Calculated properties

Task: estimate the r2SCAN + T-matrix and Boltzmann transport result for tantalum incorporated on the carbon sublattice in 3C-silicon carbide (charge +3, Ta relaxed off the site, like an interstitial beside a vacancy, no free-carrier scattering, 1e20 defects/cm³) (remark: this method missed its lab check on dopants that give free carriers).
Answer: mean phonon-defect scattering rate from the mass change alone (2 THz) 3.8 ns⁻¹, mean phonon-defect scattering rate from the mass change alone (3 THz) 47 ns⁻¹, mean phonon-defect scattering rate from the mass change alone (4 THz) 680 ns⁻¹, mean phonon-defect scattering rate from the mass change alone (6 THz) 140 ns⁻¹, mean phonon-defect scattering rate from the mass change alone (8 THz) 67 ns⁻¹ and mean phonon-defect scattering rate from the mass change alone (12 THz) 78 ns⁻¹